1. tetragonal Mn(NH2)2 in I-42d: r2SCAN+rVV10 ΔEf -0.37 eV per atom
2. La4MgTi3O12 in P-1: r2SCAN+U mass per unit volume 6.11 g cm⁻³, decomposition energy ΔEd (compound minus competing phases) 2 meV/atom